Simulation summary

r²SCAN predicts that an extra H atom in amorphous Ta50Si20N30 (in one cell, at the highest saddle of the easiest endless path, with nearby atoms Si 1.53, Ta 2.23, Ta 2.41 Å away) (remark: a learned potential made the glass) has a ν_imag of H, frozen host, lowest of three modes of 312 cm⁻¹, a H local vibrational mode (LVM) frequency (middle of three, fixed host) of 722 cm⁻¹ and a H vibrational frequency (frozen host, highest of three modes) of 1851 cm⁻¹.